Relaxed structures from a DFT study of an O vacancy near the interface of HfO2/SiO2 on Si(110)

They can include metastable forms and reference structures, such as a clean host or a free molecule. Learned potentials proposed many of the starting structures, and made any amorphous part.

A reaction's end (FH5Hf34O129Si122), relaxed in r2SCAN:
291
Lattice="10.8885 0 0 0 11.549 0 -0.6497 0.8591 35.8661" pbc="T T T"
Si 2.39 5.824 0.152
Si 8.008 5.965 0.243
Si 6.692 7.935 0.237
Si 2.536 9.835 0.241
Si 6.746 3.926 0.323
Si 1.172 7.881 0.31
Si 7.886 9.996 0.311
Si 2.569 2.099 0.439
Si 6.479 0.336 0.497
Si 8.082 2.01 0.499
Si 1.093 3.907 0.493
Si 1.215 0.19 0.554
Si 3.912 5.924 2.063
Si 9.321 5.939 2.244
Si 5.29 7.869 2.165
Si 3.871 9.761 2.215
Si 9.316 9.811 2.243
Si 5.339 4.028 2.252
Si 10.711 7.875 2.269
Si 10.75 0.13 2.448
Si 5.163 0.166 2.375
Si 3.913 2.14 2.351
Si 9.42 2.057 2.397
Si 10.68 4.013 2.401
Si 2.577 5.941 4.093
Si 6.603 7.849 4.142
Si 6.623 0.141 4.214
Si 2.527 2.114 4.25
Si 7.969 2.072 4.238
Si 6.644 4.025 4.208
Si 7.991 5.95 4.184
Si 1.173 7.845 4.196
Si 2.55 9.75 4.191
Si 7.98 9.764 4.184
Si 1.23 0.142 4.307
Si 1.189 4.045 4.263
Si 5.265 0.15 6.122
Si 3.916 2.085 6.144
Si 5.271 4.011 6.121
Si 3.902 5.931 6.073
Si 9.334 5.94 6.119
Si 5.266 7.847 6.081
Si 10.722 7.842 6.135
Si 3.918 9.765 6.118
Si 9.346 9.762 6.119
Si 9.348 2.079 6.16
Si 10.7 4.019 6.168
Si 10.706 11.694 6.171
Si 2.56 5.904 8.037
Si 7.961 5.939 8.029
Si 1.211 7.846 8.048
Si 6.59 7.851 8.019
Si 7.969 9.762 8.04
Si 6.616 11.698 8.041
Si 2.555 2.076 8.068
Si 7.987 2.075 8.094
Si 1.188 3.994 8.075
Si 6.619 3.997 8.054
Si 2.566 9.764 8.06
Si 1.21 11.685 8.056
Si 9.385 5.948 9.889
Si 5.21 7.826 9.935
Si 5.234 11.69 9.941
Si 10.703 11.676 9.929
Si 3.865 2.069 10.029
Si 9.406 2.075 9.999
Si -0.171 4.036 9.992
Si 5.289 3.959 10
Si 3.898 5.878 10.003
Si -0.151 7.858 9.959
Si 3.866 9.772 10.044
Si 9.344 9.758 9.96
Si 6.859 3.954 11.788
Si 8.108 5.912 11.818
Si 6.639 7.747 11.777
Si 6.64 11.688 11.802
Si 2.376 2.179 11.893
Si 1.202 7.82 11.89
Si 7.932 9.704 11.856
Si 1.111 11.731 11.885
Si 8.102 1.952 11.96
Si 1.01 4.073 12.017
Si 2.538 5.905 11.951
Si 2.47 9.794 12.008
Si 5.416 4.07 13.537
Si 10.292 11.581 13.465
Si 5.149 0.364 13.563
Si 3.883 2.305 13.64
Si 5.336 7.941 13.698
Si 9.316 5.763 13.821
Si 4.044 5.935 13.791
Si -0.143 7.628 13.783
Si 9.345 9.491 13.759
Si 4.065 9.873 13.762
Si 9.115 1.891 14.196
Si -0.203 3.782 14.195
F 0.954 2.59 14.407
H 1.897 0.56 14.8
H 5.907 0.566 14.796
H 8.302 6.071 14.88
O 6.292 8.294 14.989
O 3.472 2.673 15.228
O 5.721 3.992 15.203
O 0.728 7.755 15.206
O 3.509 5.385 15.284
O 8.687 9.298 15.257
O 8.094 1.465 15.425
O 3.814 9.757 15.4
O 0.239 4.465 15.668
Si 4.206 4 15.882
O 0.661 10.286 15.908
Si 7.225 9.184 15.956
Si 1.493 11.677 16.134
O 6.795 10.739 16.174
Si 0.881 8.762 16.449
Si 7.539 0.554 16.669
O 0.574 1.165 16.929
Si 3.431 9.891 16.948
O 2.742 11.35 17.114
Si -0.074 4.594 17.212
O 2.334 8.701 17.175
O 9.48 5.492 17.434
O 7.186 8.441 17.368
O 4.149 3.952 17.477
O 6.46 1.389 17.566
O -0.203 8.473 17.606
O 8.765 11.674 17.641
O 10.477 3.209 17.98
O 1.157 5.309 17.994
O 4.548 9.825 18.115
Si 0.518 1.948 18.331
O 7.085 5.923 18.678
Si 8.677 5.825 18.763
O 1.952 2.355 18.991
Si 6.483 1.833 19.132
O 9.02 7.404 19.193
Hf 6.857 7.969 19.22
Si 10.477 8.168 19.164
O 7.293 3.195 19.332
Hf 3.635 3.774 19.369
Hf 9.113 11.208 19.515
O -0.087 1.04 19.576
Si 1.303 5.694 19.58
O 4.783 7.898 19.716
Si 4.231 9.468 19.687
O 4.982 2.096 19.777
O 0.678 7.179 19.809
O 2.885 5.675 19.871
O 7.71 9.679 19.872
O 7.245 0.659 20.004
O 10.364 9.539 20.015
O 8.999 5.026 20.131
O 2.736 9.806 20.138
O 0.589 4.573 20.484
O 5.026 4.788 20.543
Hf 7.009 4.57 20.739
O 5.235 10.133 20.763
O 6.716 6.735 21.037
Hf 1.619 1.477 21.055
O 2.975 2.994 21.148
Hf 4.495 6.649 21.446
Hf 6.914 10.793 21.622
O 9.031 11.345 21.553
O 3.186 12.054 21.769
Hf 4.589 2.142 21.98
Hf 10.112 4.735 21.955
O 3.098 7.989 22.047
O 0.729 11.225 21.985
O 6.404 3.074 22.066
O 9.574 7.436 22.103
Hf 10.003 9.45 22.231
Hf 2.495 10.021 22.15
O 8.078 5.045 22.565
O 7.819 9.22 22.576
O 5.655 12.043 22.628
O 9.468 2.916 22.678
O 1.028 2.176 22.817
O 3.4 5.6 22.832
Hf 7.749 7.145 22.829
O 0.951 8.81 22.959
O 0.541 5.573 23.055
O 5.622 7.428 23.124
Hf 10.144 0.912 23.226
Hf 1.797 7.015 23.491
O 3.76 2.913 23.732
Hf 7.599 2.954 23.751
O 3.796 10.054 23.763
O 8.248 1.02 23.904
O 9.792 10.516 23.89
O 5.989 4.711 24.455
Hf 4.022 4.844 24.555
Hf 4.891 8.526 24.631
O 6.309 10.161 24.61
Hf 4.986 11.715 24.582
Hf 1.91 2.314 24.744
O 6.061 1.912 24.798
O 8.349 6.773 24.772
O 3.343 7.166 24.864
O 0.193 1.166 25.012
O 3.14 0.793 25.261
O 2.082 4.293 25.288
O 0.693 6.847 25.392
Hf 8.294 10.571 25.411
O 7.974 3.553 25.656
Hf 7.162 5.478 26.023
O 5.876 7.111 26.01
O 9.752 9.266 26.02
Hf 9.805 7.382 26.144
O 8.874 12.06 26.498
O 4.525 9.268 26.61
O 5.29 11.83 26.642
Hf 6.464 2.371 26.741
O 3.896 5.436 26.658
Hf 1.751 5.695 26.82
O 1.603 2.063 26.89
O 7.381 9.831 27.058
Hf -0.098 12.082 27.053
O 4.409 2.588 27.177
O 8.584 6.17 27.347
Hf 3.267 0.815 27.414
O 6.238 4.303 27.407
O 1.747 10.859 27.381
Hf 4.467 7.363 27.465
O 0.144 4.681 27.575
O 2.455 7.567 27.622
Hf 5.751 10.224 27.93
O -0.118 7.432 28.006
Hf 1.128 9.061 28.267
Hf 4.403 4.195 28.419
O 6.807 1.686 28.534
O -0.421 1.76 28.498
O 2.462 4.573 28.486
O -0.503 10.462 28.471
Hf 1.043 3.055 28.705
O 5.369 8.52 28.949
Hf 9.773 5.685 28.986
O 4.903 6.076 29.031
O 4.307 11.455 29.019
O 2.642 1.847 29.267
O 8.025 11.315 29.628
O 8.253 4.638 29.741
Si 9.484 10.637 29.815
Si 7.306 1.18 29.971
O 0.19 4.343 30.136
O 1.732 8.991 30.081
O 4.698 3.302 30.302
O 9.139 9.167 30.29
Hf 4.108 1.151 30.599
O 8.347 2.203 30.638
Hf 5.351 7.22 30.643
O 9.755 6.755 30.654
O 6.035 0.922 30.928
O -0.495 11.451 30.87
Si 8.171 3.753 31.083
O 7.219 7.504 31.066
Si 8.775 7.901 31.2
O 3.986 8.406 31.378
Si 2.391 8.486 31.489
O 0.415 2.297 31.621
Si 0.05 3.885 31.702
Si 5.189 4.045 31.709
O 4.813 5.59 31.714
O 6.786 3.906 31.894
O 1.798 7.027 31.876
Si -0.234 0.879 32.113
O 9.393 4.085 32.122
O 3.283 11.759 32.114
O 1.112 4.641 32.656
O 9.008 8.361 32.736
O 1.979 9.491 32.677
O 4.412 3.073 32.784
O 9.271 1.097 32.915
Si 2.27 11.013 33.133
O 0.849 11.775 33.103
Si 1.291 6.187 33.15
O -0.178 6.623 33.638
Si 9.578 7.676 34.061
Si 4.339 3.019 34.416
O 2.277 6.399 34.444
Si 8.942 1.12 34.487
O 2.744 10.932 34.695
O 8.412 6.87 34.843
O 8.121 2.462 34.9
O 2.795 3.021 34.895
O 5.097 4.371 34.924
H 5.132 8.769 34.918
O 8.156 11.295 34.867
O 5.025 1.651 34.968
O 10.245 8.819 34.995
O -0.538 1.215 35.235
H -0.497 4.593 35.215

A reaction's end (FH5Hf34O129Si122), relaxed in HSE06:
291
Lattice="10.8885 0 0 0 11.549 0 -0.6497 0.8591 35.8661" pbc="T T T"
Si 2.418 5.863 0.187
Si 8.04 6.011 0.32
Si 1.191 7.918 0.331
Si 6.739 7.991 0.292
Si 2.565 9.869 0.259
Si 6.786 3.974 0.387
Si 7.928 10.056 0.364
Si 6.524 0.399 0.545
Si 2.612 2.149 0.5
Si 8.135 2.064 0.548
Si 1.261 0.235 0.592
Si 1.133 3.952 0.569
Si 3.951 5.977 2.098
Si 5.329 7.923 2.207
Si 3.91 9.815 2.237
Si 5.375 4.081 2.303
Si 9.365 5.996 2.303
Si 10.749 7.933 2.303
Si 9.36 9.873 2.291
Si 5.206 0.22 2.42
Si 9.471 2.113 2.447
Si 3.956 2.192 2.408
Si 10.801 0.186 2.494
Si 10.723 4.074 2.475
Si 2.624 6.005 4.131
Si 6.692 4.087 4.25
Si 8.035 6.014 4.231
Si 1.22 7.91 4.225
Si 6.647 7.913 4.181
Si 2.598 9.813 4.218
Si 8.026 9.826 4.23
Si 6.672 0.202 4.255
Si 8.016 2.134 4.281
Si 2.57 2.174 4.298
Si 1.239 4.108 4.331
Si 1.276 0.202 4.358
Si 3.954 6 6.108
Si 5.317 7.916 6.118
Si 3.97 9.837 6.143
Si 5.316 0.219 6.16
Si 10.753 0.212 6.226
Si 9.398 2.147 6.202
Si 3.969 2.154 6.177
Si 5.322 4.081 6.157
Si 10.752 4.087 6.239
Si 9.39 6.008 6.154
Si 10.773 7.913 6.165
Si 9.392 9.829 6.163
Si 6.648 7.917 8.049
Si 1.259 0.215 8.114
Si 6.669 0.225 8.075
Si 8.039 2.149 8.131
Si 2.606 2.15 8.092
Si 6.672 4.071 8.085
Si 2.614 5.983 8.071
Si 8.022 6.007 8.056
Si 1.275 7.928 8.066
Si 2.622 9.85 8.082
Si 8.021 9.837 8.085
Si 1.247 4.071 8.151
Si 9.475 6.036 9.894
Si 3.928 2.141 10.032
Si 9.452 2.158 10.037
Si 5.334 4.042 10.024
Si 3.938 5.945 10.04
Si 5.263 7.9 9.954
Si -0.082 7.956 9.971
Si 3.938 9.848 10.047
Si 9.41 9.85 9.994
Si -0.129 11.772 10
Si 5.309 11.766 9.986
Si -0.117 4.103 10.08
Si 6.925 4.052 11.78
Si 8.134 6.022 11.759
Si 6.726 7.887 11.76
Si 6.745 11.794 11.83
Si 2.432 2.22 11.885
Si 1.268 7.894 11.896
Si 8.046 9.818 11.912
Si 8.168 2.08 11.999
Si 2.56 5.961 11.989
Si 2.564 9.867 11.998
Si 1.142 11.745 11.96
Si 1.051 4.09 12.147
Si 4.015 2.527 13.549
Si 5.5 4.297 13.524
Si 5.243 0.536 13.556
Si 5.399 8.079 13.641
Si 4.168 10.021 13.739
H 2.284 0.917 13.807
Si 9.278 5.958 13.779
Si 4.091 6.121 13.776
Si -0.101 7.749 13.768
Si 9.431 9.627 13.825
Si -0.155 11.592 13.957
Si 9.255 1.864 14.145
Si 10.458 3.969 14.162
F 2.607 0.662 14.661
H 5.927 0.785 14.826
H 8.278 6.183 14.859
O 6.317 8.299 14.975
O 3.439 2.99 15.055
O 5.755 4.157 15.19
O 0.766 7.738 15.185
O 3.6 5.642 15.301
O 8.695 9.261 15.254
O 8.236 1.493 15.409
O 3.917 9.792 15.354
O 0.253 4.231 15.664
Si 4.226 4.206 15.833
Si 7.228 9.218 15.929
O 6.835 10.791 16.057
Si 0.938 11.397 16.085
O 0.223 9.993 16.511
Si 7.596 0.574 16.609
Si 0.868 8.512 16.59
Si 3.33 9.911 16.833
O 2.395 11.217 16.829
O 0.405 1.129 16.884
O 2.407 8.594 17.064
Si -0.152 4.458 17.204
O 4.127 4.027 17.414
O 9.376 5.334 17.352
O 7.13 8.516 17.361
O 6.515 1.406 17.505
O 8.752 11.613 17.621
O 0.025 7.823 17.749
O 10.401 3.109 18.012
O 1.032 5.186 18.033
O 4.385 9.985 18.061
Si 0.476 1.857 18.307
O 7.022 5.869 18.627
Si 8.609 5.727 18.695
O 1.931 2.264 18.916
Si 6.505 1.79 19.087
O 8.949 7.303 19.142
Hf 6.823 7.92 19.179
O 7.289 3.155 19.329
Hf 3.639 3.7 19.294
Si 10.467 7.92 19.274
Hf 9.116 11.088 19.465
O -0.089 0.939 19.558
Si 1.204 5.462 19.64
O 4.74 7.929 19.63
Si 4.179 9.505 19.611
O 4.992 2.047 19.715
O 7.256 0.6 19.941
O 2.79 5.535 19.853
O 7.708 9.598 19.877
O 10.368 9.382 19.957
O 8.967 4.969 20.08
O 0.508 6.874 20.079
O 2.694 9.781 20.131
O 0.543 4.264 20.494
O 4.985 4.765 20.471
Hf 6.958 4.538 20.71
O 5.216 10.155 20.662
Hf 1.573 1.455 21.02
O 6.65 6.707 20.998
O 2.969 2.926 21.072
Hf 4.436 6.631 21.383
O 9.015 11.273 21.5
Hf 6.886 10.761 21.565
O 3.13 12.022 21.762
Hf 4.551 2.086 21.943
Hf 10.056 4.641 21.92
O 6.352 3.048 22.045
O 3.05 7.954 22.012
O 0.682 11.19 21.969
O 9.494 7.445 22.097
Hf 2.44 9.989 22.128
Hf 9.951 9.422 22.223
O 8.033 5.019 22.505
O 7.745 9.208 22.583
O 5.619 11.994 22.605
O 9.411 2.871 22.702
O 0.983 2.138 22.79
O 3.369 5.567 22.77
Hf 7.686 7.114 22.803
O 0.908 8.77 22.932
O 0.483 5.538 22.973
O 5.56 7.386 23.083
Hf 10.111 0.867 23.22
Hf 1.745 6.966 23.433
O 3.726 2.881 23.683
Hf 7.535 2.887 23.739
O 3.746 10.007 23.742
O 8.194 0.958 23.857
O 9.76 10.487 23.879
O 5.948 4.667 24.443
Hf 3.984 4.829 24.507
Hf 4.838 8.477 24.603
O 6.238 10.109 24.627
Hf 4.93 11.664 24.554
Hf 1.878 2.287 24.704
O 8.298 6.699 24.74
O 6.022 1.851 24.798
O 3.296 7.088 24.818
O 0.169 1.146 24.989
O 3.096 0.774 25.234
O 2.066 4.265 25.245
O 0.657 6.791 25.349
Hf 8.237 10.529 25.392
O 7.916 3.502 25.636
Hf 7.116 5.429 26.004
O 5.832 7.072 25.984
O 9.633 9.18 25.971
Hf 9.765 7.311 26.105
O 8.876 12.012 26.451
O 3.874 5.396 26.639
O 4.463 9.209 26.578
O 5.199 11.791 26.618
Hf 6.416 2.329 26.739
Hf 1.736 5.665 26.781
O 1.573 2.048 26.866
Hf -0.124 12.069 27.035
O 7.326 9.874 27.076
O 4.388 2.551 27.209
O 8.557 6.12 27.317
Hf 3.217 0.797 27.393
O 6.21 4.257 27.408
Hf 4.429 7.322 27.447
O 1.708 10.827 27.358
O 0.124 4.681 27.562
O 2.413 7.526 27.596
Hf 5.666 10.199 27.894
O -0.167 7.431 27.975
Hf 1.097 9.034 28.266
Hf 4.377 4.179 28.422
O 6.825 1.589 28.494
O -0.448 1.761 28.465
O 2.438 4.549 28.456
O -0.508 10.46 28.486
Hf 1.014 3.047 28.684
O 5.31 8.495 28.919
Hf 9.75 5.68 28.973
O 4.884 6.057 29.022
O 4.254 11.43 28.999
O 2.608 1.834 29.251
O 8.243 4.62 29.723
O 8.054 11.285 29.703
Si 9.527 10.655 29.86
Si 7.304 1.144 29.959
O 0.18 4.346 30.125
O 1.738 8.957 30.068
O 4.656 3.294 30.33
O 9.275 9.191 30.397
Hf 4.085 1.137 30.57
O 8.316 2.192 30.627
O 9.706 6.743 30.643
Hf 5.352 7.231 30.621
O 6.008 0.904 30.884
O -0.45 11.513 30.876
O 7.212 7.604 31.013
Si 8.162 3.741 31.065
Si 8.777 7.914 31.219
O 3.985 8.397 31.375
Si 2.393 8.495 31.49
O 0.433 2.332 31.647
Si 0.045 3.911 31.697
Si 5.185 4.053 31.718
O 4.838 5.603 31.696
O 6.781 3.904 31.874
O 1.789 7.056 31.919
Si -0.209 0.916 32.139
O 9.382 4.083 32.1
O 3.295 11.791 32.125
O 1.095 4.674 32.656
O 1.997 9.529 32.653
O 4.434 3.139 32.848
O 8.967 8.304 32.779
O 9.305 1.131 32.957
Si 2.288 11.038 33.139
O 0.872 11.804 33.122
Si 1.29 6.204 33.184
O -0.173 6.626 33.689
Si 9.585 7.677 34.106
Si 8.989 1.167 34.531
Si 4.381 3.087 34.473
O 2.279 6.414 34.476
O 2.755 10.94 34.701
O 8.441 6.887 34.925
O 8.198 11.35 34.922
O 5.066 1.72 35.025
O 8.177 2.51 34.955
O 2.843 3.091 34.966
O 5.144 4.431 34.985
O -0.618 8.835 35.01
H 5.191 8.822 34.966
O -0.49 1.257 35.274
H -0.465 4.631 35.301

A reaction's end (FH5Hf34O129Si122), relaxed in HSE06:
291
Lattice="10.8885 0 0 0 11.549 0 -0.6497 0.8591 35.8661" pbc="T T T"
Si 2.363 5.867 0.196
Si 7.987 6.014 0.292
Si 1.143 7.923 0.336
Si 6.673 7.987 0.277
Si 2.518 9.873 0.263
Si 6.732 3.974 0.364
Si 7.864 10.051 0.35
Si 6.463 0.394 0.536
Si 8.075 2.058 0.527
Si 2.553 2.151 0.474
Si 1.206 0.235 0.58
Si 1.071 3.954 0.553
Si 3.885 5.978 2.099
Si 5.262 7.923 2.196
Si 3.846 9.815 2.242
Si 5.311 4.082 2.279
Si 9.297 5.997 2.284
Si 10.68 7.936 2.293
Si 9.289 9.873 2.279
Si 5.136 0.224 2.408
Si 9.4 2.112 2.432
Si 3.887 2.195 2.389
Si 10.732 0.186 2.473
Si 10.653 4.072 2.456
Si 2.544 6.006 4.123
Si 6.59 0.204 4.247
Si 6.612 4.088 4.229
Si 7.956 6.014 4.212
Si 1.142 7.912 4.217
Si 6.569 7.913 4.171
Si 2.521 9.814 4.215
Si 7.943 9.829 4.214
Si 1.199 0.203 4.338
Si 7.936 2.135 4.262
Si 2.493 2.176 4.28
Si 1.159 4.108 4.316
Si 5.234 4.081 6.131
Si 3.865 6.001 6.101
Si 9.301 6.01 6.14
Si 5.229 7.916 6.105
Si 10.677 7.918 6.146
Si 3.882 9.837 6.145
Si 9.3 9.834 6.148
Si 5.227 0.221 6.151
Si 10.663 0.214 6.193
Si 9.307 2.148 6.184
Si 3.88 2.155 6.168
Si 10.66 4.087 6.218
Si 7.927 6.01 8.042
Si 1.164 7.932 8.05
Si 6.552 7.92 8.039
Si 1.154 0.218 8.079
Si 6.572 0.226 8.07
Si 2.506 2.15 8.081
Si 7.947 2.149 8.114
Si 1.145 4.071 8.132
Si 6.58 4.072 8.056
Si 2.499 5.991 8.051
Si 7.925 9.839 8.073
Si 2.516 9.85 8.078
Si 9.365 6.029 9.892
Si 5.149 7.908 9.935
Si 9.35 2.146 10.028
Si 3.814 2.154 10.033
Si 5.195 4.067 9.958
Si 3.817 5.962 10.014
Si 10.7 7.949 9.96
Si 9.307 9.847 9.986
Si 5.187 11.769 9.968
Si 10.673 11.758 9.97
Si 10.667 4.097 10.061
Si 3.822 9.854 10.054
Si 6.74 4.096 11.719
Si 6.601 7.889 11.747
Si 8.012 6.033 11.756
Si 6.595 11.779 11.823
Si 7.938 2.132 11.908
Si 2.329 2.207 11.9
Si 1.188 7.89 11.869
Si 7.931 9.807 11.904
Si 1.079 11.768 11.906
Si 2.485 5.965 11.996
Si 2.466 9.865 12.034
Si 0.966 4.095 12.112
Si 5.343 4.183 13.502
Si 5.122 0.475 13.596
Si 3.838 2.415 13.615
Si 10.402 11.726 13.638
Si 5.339 8.045 13.681
Si 9.188 5.989 13.764
Si 4.023 6.061 13.808
Si -0.146 7.745 13.754
Si 9.375 9.629 13.788
Si 4.074 9.964 13.796
Si 9.002 1.97 14.007
Si 10.349 3.983 14.078
H 5.882 0.693 14.828
H 0.151 0.475 14.918
H 8.212 6.203 14.867
F 2.337 0.464 14.952
O 6.335 8.345 14.951
O 3.33 2.886 15.142
O 5.669 4.055 15.16
O 0.773 7.647 15.151
O 3.53 5.556 15.328
O 8.733 9.317 15.276
O 8.161 1.525 15.381
O 3.886 9.779 15.44
O 0.181 4.181 15.572
Si 4.165 4.119 15.853
Si 7.258 9.226 15.934
O 0.835 10.111 15.93
O 6.854 10.791 16.12
Si 1.592 11.499 16.25
Si 1.024 8.58 16.433
Si 7.617 0.597 16.617
O 0.705 1.06 16.951
Si 3.512 9.741 16.99
Si -0.142 4.431 17.122
O 2.492 8.469 17.118
O 9.388 5.298 17.334
O 7.195 8.469 17.338
O 2.746 11.132 17.316
O 4.144 3.962 17.438
O 6.543 1.409 17.541
O -0.06 8.325 17.588
O 8.822 11.679 17.605
O 10.483 3.063 17.934
O 1.041 5.222 17.892
O 4.645 9.688 18.14
Si 0.577 1.863 18.331
O 7.082 5.887 18.647
Si 8.672 5.744 18.688
O 1.996 2.31 18.983
Si 6.555 1.799 19.117
O 9.044 7.331 19.062
Si 10.52 8.059 19.131
Hf 6.889 7.929 19.172
O 7.352 3.161 19.346
Hf 3.696 3.719 19.339
Si 1.265 5.541 19.488
Hf 9.154 11.137 19.465
O -0.021 0.956 19.569
O 2.843 5.532 19.734
O 4.823 7.818 19.748
Si 4.288 9.388 19.714
O 5.057 2.052 19.767
O 0.654 7.02 19.803
O 7.761 9.621 19.858
O 7.305 0.604 19.967
O 10.4 9.443 19.96
O 9.02 5.004 20.083
O 2.799 9.74 20.148
O 0.579 4.415 20.412
O 5.05 4.783 20.538
Hf 7.036 4.547 20.728
O 5.3 10.06 20.77
Hf 1.668 1.431 21.042
O 6.779 6.71 21.027
O 3.034 2.933 21.123
Hf 4.582 6.629 21.494
O 9.092 11.288 21.506
Hf 6.974 10.756 21.605
O 3.226 12.008 21.771
Hf 10.146 4.66 21.904
Hf 4.634 2.096 21.97
O 0.774 11.174 21.97
O 6.435 3.054 22.067
O 9.617 7.427 22.084
O 3.168 7.952 22.071
Hf 10.054 9.421 22.206
Hf 2.54 9.979 22.152
O 8.13 5.012 22.526
O 7.863 9.197 22.579
O 5.7 11.997 22.616
O 9.5 2.871 22.68
O 1.063 2.125 22.798
O 3.437 5.559 22.819
Hf 7.813 7.112 22.81
O 1 8.762 22.934
O 0.577 5.532 22.973
O 5.686 7.377 23.133
Hf 10.185 0.865 23.217
Hf 1.829 6.96 23.464
O 3.795 2.873 23.72
Hf 7.631 2.894 23.746
O 3.826 10.015 23.773
O 8.277 0.964 23.86
O 9.841 10.48 23.872
O 6.013 4.671 24.457
Hf 4.05 4.808 24.548
Hf 4.921 8.482 24.631
O 6.327 10.117 24.612
Hf 5.008 11.67 24.572
Hf 1.942 2.281 24.726
O 6.102 1.855 24.8
O 8.381 6.703 24.757
O 3.377 7.106 24.852
O 0.231 1.142 24.997
O 3.165 0.766 25.252
O 2.12 4.259 25.273
O 0.725 6.785 25.364
Hf 8.321 10.521 25.394
O 7.988 3.506 25.648
Hf 7.184 5.434 26.015
O 5.903 7.073 26.011
O 9.732 9.188 25.987
Hf 9.836 7.314 26.126
O 8.932 12.007 26.458
O 4.545 9.22 26.59
O 5.281 11.792 26.632
Hf 6.477 2.334 26.742
O 3.925 5.398 26.659
Hf 1.788 5.662 26.81
O 1.63 2.038 26.881
Hf -0.064 12.065 27.044
O 7.392 9.845 27.062
O 4.439 2.554 27.202
O 8.616 6.124 27.332
Hf 3.28 0.79 27.407
O 6.265 4.261 27.409
O 1.762 10.826 27.373
Hf 4.484 7.329 27.459
O 0.175 4.672 27.58
O 2.47 7.533 27.613
Hf 5.752 10.201 27.915
O -0.1 7.413 27.991
Hf 1.143 9.034 28.277
Hf 4.433 4.176 28.427
O 6.851 1.609 28.511
O -0.398 1.756 28.472
O 2.491 4.54 28.475
O -0.467 10.458 28.49
Hf 1.063 3.04 28.699
O 5.358 8.501 28.936
Hf 9.791 5.666 28.99
O 4.929 6.057 29.029
O 4.311 11.426 29.01
O 2.651 1.817 29.262
O 8.272 4.616 29.734
O 8.065 11.281 29.676
Si 9.539 10.645 29.847
Si 7.327 1.144 29.969
O 0.211 4.325 30.142
O 1.759 8.959 30.084
O 4.692 3.281 30.326
O 9.263 9.175 30.355
Hf 4.114 1.125 30.59
O 8.345 2.187 30.634
Hf 5.371 7.222 30.635
O 9.741 6.74 30.65
O 6.041 0.895 30.903
O -0.459 11.498 30.883
O 7.234 7.569 31.019
Si 8.179 3.736 31.075
Si 8.795 7.907 31.209
O 3.997 8.382 31.389
Si 2.406 8.486 31.507
O 0.431 2.315 31.675
Si 0.057 3.896 31.716
Si 5.198 4.041 31.721
O 4.852 5.59 31.7
O 6.795 3.889 31.882
O 1.787 7.052 31.93
O 9.393 4.081 32.112
O 3.292 11.787 32.137
Si -0.224 0.898 32.151
O 1.095 4.672 32.676
O 2.012 9.519 32.67
O 4.42 3.121 32.83
O 8.98 8.327 32.759
O 9.277 1.107 32.948
O 0.856 11.78 33.129
Si 1.272 6.208 33.195
Si 2.282 11.033 33.151
O -0.198 6.628 33.686
Si 9.559 7.684 34.097
Si 8.936 1.154 34.519
Si 4.331 3.08 34.457
O 2.248 6.425 34.492
O 2.733 10.942 34.718
O 8.121 2.497 34.936
O 2.79 3.089 34.941
O 8.392 6.905 34.896
O 8.137 11.341 34.908
O 5.007 1.712 35.014
O 5.091 4.428 34.962
H 5.125 8.819 34.95
O 10.233 8.84 35.006
O -0.544 1.246 35.26
H -0.524 4.641 35.283
